{"formula": "MnNiF4", "sg": "Cmmm", "xc": "PBEsol", "ΔE_f [eV/atom]": -1.98}
{"formula": "Zr4Ir7Co", "sg": "C2/m", "xc": "RPBE", "remark": "doubtful: it includes the strain energy of another functional's geometry", "ΔE_f [eV/atom]": -0.64}
{"formula": "GaAlNAs", "sg": "P3m1", "xc": "LDA", "ΔE_f [eV/atom]": -0.50}
{"formula": "zirconium chloride (ZrCl4)", "sg": "P2/c", "xc": "PBE+D3(BJ)", "ΔE_f [eV/atom]": -1.92, "experiment": "formation enthalpy = -980.52 kJ/mol (polycrystal, 298.15 K, chlorination calorimetry)"}